DFT results

Compound; Space group; System; Functional; Remark; Result
orthorhombic TiSi2; Fddd, #70; C54 structure, axes b < a < c, in biaxial tension in (010), equal strains in the plane, free along its normal; RPBE; past the first instability in r2SCAN; "mean in-plane Cauchy stress at a biaxial strain of 10% 18.6 GPa; mean in-plane Cauchy stress at a biaxial strain of 12% 19.3 GPa; mean in-plane Cauchy stress at a biaxial strain of 14% 19.5 GPa; mean in-plane Cauchy stress at a biaxial strain of 16% 19.4 GPa; mean in-plane Cauchy stress at a biaxial strain of 18% 19.1 GPa"
tetragonal MoSi2; I4/mmm, #139; C11b phase, (100) equibiaxial tensile strain, relaxed along the plane normal; PBEsol; past the first instability in r2SCAN; "mean in-plane Cauchy stress at a biaxial strain of 10% 29.7 GPa; mean in-plane Cauchy stress at a biaxial strain of 12% 30.6 GPa; mean in-plane Cauchy stress at a biaxial strain of 13% 30.3 GPa; mean in-plane Cauchy stress at a biaxial strain of 14% 27.7 GPa"
cubic Al; Fm-3m, #225; stretched equally in all directions within (110), thickness unconstrained; PBEsol; -; mean in-plane Cauchy stress at a biaxial strain of 12% 10.3 GPa
cubic CoSi2; Fm-3m, #225; cubic fluorite phase, isotropic in-plane tensile strain in (100), stress-free along the normal; r2SCAN; -; mean in-plane Cauchy stress at a biaxial strain of 12% 24.7 GPa
cubic Si; Fd-3m, #227; stretched equally in all directions within (111), thickness unconstrained; RPBE; -; "mean in-plane Cauchy stress at a biaxial strain of 0.8% 1.60 GPa; mean in-plane Cauchy stress at a biaxial strain of 2% 3.83 GPa; mean in-plane Cauchy stress at a biaxial strain of 4% 7.08 GPa; mean in-plane Cauchy stress at a biaxial strain of 6% 9.76 GPa; mean in-plane Cauchy stress at a biaxial strain of 8% 11.9 GPa; mean in-plane Cauchy stress at a biaxial strain of 10% 13.5 GPa"
Mo; Im-3m; in biaxial tension in (111), equal strains in the plane, free along its normal; r2SCAN; past the first instability in r2SCAN; "mean in-plane Cauchy stress at a biaxial strain of 18% 39.5 GPa; mean in-plane Cauchy stress at a biaxial strain of 20% 39.4 GPa; mean in-plane Cauchy stress at a biaxial strain of 22% 39.1 GPa; mean in-plane Cauchy stress at a biaxial strain of 24% 38.3 GPa"
rhombohedral LiTaO3; R3c, #161; LiNbO3 structure, (10-10) biaxial tension, equal in-plane strains, zero out-of-plane normal stress; r2SCAN; -; "mean in-plane Cauchy stress at a biaxial strain of 0.8% 2.42 GPa; mean in-plane Cauchy stress at a biaxial strain of 2% 5.78 GPa; mean in-plane Cauchy stress at a biaxial strain of 4% 10.3 GPa"
hexagonal Ru; P6_3/mmc, #194; stretched equally in all directions within (10-10), thickness unconstrained; r2SCAN; past the first instability in r2SCAN; "mean in-plane Cauchy stress at a biaxial strain of 6% 31.6 GPa; mean in-plane Cauchy stress at a biaxial strain of 8% 37.7 GPa; mean in-plane Cauchy stress at a biaxial strain of 10% 41.8 GPa; mean in-plane Cauchy stress at a biaxial strain of 12% 44.3 GPa; mean in-plane Cauchy stress at a biaxial strain of 13% 44.7 GPa; mean in-plane Cauchy stress at a biaxial strain of 14% 44.3 GPa"